Computed values

* CsTaOBrF3 (P1): RS-DDH+SOC computed smallest direct gap 5.592 eV
* Pb5CdS6 (C2/m): r²SCAN computed smallest direct gap 1.207 eV
* Al2 Ga1 In1 N4 (P-42m, #111), biaxially strained by +0.8% in the (110) plane: r²SCAN computed smallest direct gap 2.258 eV
* Ge2 Pt3 Si1 Ti3 (I-4m2, #119): r²SCAN computed smallest direct gap 1.290 eV
* ordered Sn0.125Si0.875 (Cm, #8), biaxially strained by +1.6% in the (001) plane: TASK computed smallest direct gap 1.044 eV
* ordered BeSe0.4Te0.6 (I-4m2, #119): sX-LDA computed smallest direct gap 2.277 eV, hole mass (harmonic mean over directions) 0.330 m_e
* As1 O4 Ta1 (I41/a, #88): HISS computed smallest direct gap 4.111 eV
* Al1 Cd1 Ga1 Se3 Te1 (P1, #1), lattice fixed to that of CdInAlSe3Te: r²SCAN+rVV10+SOC computed smallest direct gap 1.800 eV
* Be1 S2 Zn1 (Pmc21, #26): PBEsol computed smallest direct gap 3.240 eV
* Ba1 Ca1 O1 Te1 (P63mc, #186): LDA computed smallest direct gap 2.171 eV
* Cd1 Hf1 N2 (R-3m, #166), biaxially strained by +1.6% in the (0001) plane: r²SCAN computed smallest direct gap 2.559 eV
* K3Ta2BiO9 (P-3m1), +2.25% biaxial strain in the (0001) plane: WC computed smallest direct gap 1.558 eV